Simulation summary

[PBEsol] InAlAsSb [P21/m]: mean As-site bond distance (CN = 5) = 2.597 angstrom